Q: What does GGA-PBEsol give for Na2CuP (space group Cmcm) (+2.4% uniaxial strain along [100])?
A: The electron effective mass m* is 0.24 m_0.

Q: What does GGA-PBEsol give for a sheet of PbSnNF (+1.2% biaxial strain in its plane)?
A: The CBM depth below vacuum is 4.9 eV.